Calculations on an O atom (bonded to 1 In, 1 Ga and 2 Zn; 2.71 Å from the defect) at interstitial H (charge -1; as H on metal; nearest metals Ga at 1.6 Å, Ga at 2.0 Å, Ga at 2.9 Å, In at 3.0 Å and Zn at 3.3 Å) in amorphous In-Ga-Zn oxide (In:Ga:Zn = 1:3:6) with r²SCAN (remark: not checked against measurements; a learned potential made the glass; usually not the lowest form at this charge; without the cell's charged background, about 0.2 eV higher per unit of positive charge; with the core hole its sign may differ) yield an initial-state chemical shift of the O 1s binding energy from its mean in the defect-free film of 0.31 eV and a defect-induced initial-state shift in the O 1s binding energy of the same atom of 0.17 eV.
Calculations on a H–vacancy defect pair (H_i–Vac_C) in 4H-silicon carbide (on the quasi-cubic site of C, net spin 0 μB at charge +1 and 1 μB at charge 0) with r2SCAN + one-dimensional multiphonon theory with HSE06 coupling (remark: other routes probably dominate; such values missed their lab check badly, and real capture can be far faster) yield a direct multiphonon hole capture cross-section at 300 K, charge state 0 of 2.6e-20 cm².
Calculations on N incorporated on the Se sublattice (NSe) in orthorhombic antimony selenide (on the 4c site with 3 Sb neighbours at a mean 2.87 Å) with r2SCAN+rVV10 with HSE06 band edges (remark: a charge may not be stable; this method missed its lab check) yield a (4+/1+) transition level above the valence band of 0.15 eV and a (4+/1+) transition level below the conduction band of 1.26 eV.
With HSE06 on r2SCAN geometries, we obtain for a Zn atom (bonded to 4 O; 3.77 Å from the defect) at interstitial H (charge -1; as a hydroxyl; nearest metals Zn at 2.3 Å, Zn at 2.5 Å, Zn at 2.7 Å, In at 2.7 Å and In at 2.7 Å) in amorphous In-Zn-O with In:Zn = 1:3 (remark: such values missed their lab check; a learned potential made the glass; it may ionize in a larger cell; metals trap two of the electrons, and in HSE06 such forms are almost never as stable as charge +1) a C_Q (e²qQ/h) of ⁶⁷Zn of 16.1 MHz.
Calculations on a Zn atom (bonded to 4 O at 1.97 to 2.19 Å) in amorphous oxide with a metal composition of In:Ga:Zn = 1:3:2 (defect-free, quenched sample 8) with r2SCAN with semicore states (remark: such values missed their lab check; a learned potential made the glass) yield a C_Q (e²qQ/h) of ⁶⁷Zn of 26.3 MHz.
Calculations on a C atom (in C5HF6O2; bonded to O and 2 C) of reacted hexafluoroacetylacetone (enol) (split into C5HF6O2 (on Hf and O) and H (on O)) on bare (001) surface of monoclinic HfO2 (coverage 0.95 per nm²) with r2SCAN ΔSCF on r2SCAN+rVV10 geometries (remark: not checked against measurements; the surface is metastable, as it has a lower form; other products may be lower) yield a C 1s ΔBE (ref. C in gas-phase hfacH, bonded to O and 2 C, bonds to non-H atoms 1.31, 1.36 and 1.52 Å) of -2.62 eV, an initial-state part of the C 1s shift (relative to C bonded to O and 2 C in gaseous Hhfac, 1.31, 1.36 and 1.52 Å from its heavy neighbours) of -1.43 eV and a final-state (screening) part of the C 1s shift (relative to C bonded to O and 2 C in gaseous Hhfac, 1.31, 1.36 and 1.52 Å from its heavy neighbours) of -1.19 eV.
Calculations on SiH3N(CH3)2 adsorbed on Ni/Si-terminated NiSi(111) precovered with 2.6 PF3 per nm² (1.16 nm² cell) with rev-vdW-DF2 (remark: this method missed its lab check on clean surfaces; the layer rearranges into a higher form than its reference, and a lower one may exist; an adsorbed state may be short-lived) yield an adsorption energy (negative values indicate binding) of -1.19 eV.
Calculations on the aqueous cleavage of the Si-C bond of SiF3-C2H5 (a cluster model of a low-k film, as made or after a plasma) by water (3 further explicit waters, in pure water, an alternative to the lowest path found, associative path) with LC-ωPBE-D3(BJ)/SMD//B3LYP-D4 (remark: this method missed its lab check) yield a ΔG‡ at 25 °C (maximum rise in G from the reactants or any prior minimum) of 144.7 kJ/mol.
With HSE06+D3(BJ)//r2SCAN+rVV10, we obtain for a 2-atom Zn cluster on bare β-Si3N4(0001) (lowest form found, unreacted with the surface) (remark: the same calculation in r2SCAN+rVV10 missed its lab check; the surface is metastable, as it has a lower form; the flat form isn't level) an E_b/n relative to isolated gas-phase atoms (positive = bound) of 1.76 eV.
With r2SCAN+rVV10, we obtain for a vacuum-separated Hf0.5Zr0.5O2 (-111) slab containing 6 cation layers and constructed from the monoclinic structure (space group P21/c) (Hf and Zr in alternate planes, bare, doped with 2 Sc for Hf and 1 O vacancy per 44 Å² cell, dopants in the middle layers) (remark: not checked against measurements; the k-mesh can miss a band edge) an ionization energy (IE) on the side with the higher vacuum energy of 6.89 eV, an ionization energy of the surface with the lower vacuum level of 6.74 eV, an E_vac − E_CBM at the surface with the higher vacuum level of 3.29 eV, an electron affinity of the surface with the lower vacuum level of 3.14 eV and a calculated band gap (counting any surface states) of 3.60 eV.
With ωB97X-D3(BJ), we obtain for the gas-phase ligand exchange SiH3OCH3 + AlH3 → SiH4 + AlH2(CH3O) a length of the newly formed Si–H bond in the first product of 1.48 angstrom, a Mayer bond order of the new Si-H bond in the first product of 0.96, a charge on Si in the first product from Hirshfeld population analysis of 0.29 e, a newly formed Al–O bond distance in product 2 of 1.69 angstrom, a MBO(Al–O) for the new bond in the second product of 1.17 and a Hirshfeld partial charge q(Al) in the second product of 0.56 e.
With r²SCAN, we obtain for SrTiO3 in the cubic Pm-3m structure with 2.08% of the O atoms replaced by F (1.0×10²¹ cm⁻³) (periodic array of neutral dopants, at the undoped r2SCAN lattice, no spin-orbit coupling) (remark: not checked against measurements; forms that distort the whole host were lower) a dopant-induced energy shift of the lowest-lying state split from the valence-band edge of -0.228 eV, a spectral weight w of the lowest-lying state split from the VB edge of 15 %, a dopant-induced energy shift of the second-lowest-lying state split from the valence-band edge of -0.054 eV, a spectral weight of the second-lowest VBM-derived level of 49 %, a doping-induced energy shift of the 3rd-lowest sublevel of the split valence band edge of 0.010 eV and a spectral weight of the third-lowest component of the split valence band edge of 33 %.